## SiO2-covered 4H-SiC(11-20), N on C's site with added H (charge +2; 0.5 Å into the 4H-SiC from the interface; nearest its centre are Si at 1.0 Å, O at 1.1 Å and H at 1.8 Å) in a stack
PBEsol on HSE06 geometries results
remark: atoms' shifts narrowly missed their lab check; one small model of the interface
initial-state Si 2p binding energy shift due to the defect, for a single atom 1.0 Å from the defect centre: 2.30 eV
initial-state O 1s binding energy shift due to the defect, for a single atom 1.1 Å from the defect centre: 3.80 eV
initial-state C 1s binding energy shift due to the defect, for a single atom 2.4 Å from the defect centre: 1.23 eV
initial-state Si 2p binding energy shift due to the defect, for a single atom 2.5 Å from the defect centre: 1.69 eV
initial-state Si 2p binding energy shift due to the defect, for a single atom 2.6 Å from the defect centre: 1.50 eV
initial-state Si 2p binding energy shift due to the defect, for a single atom 2.7 Å from the defect centre: 1.60 eV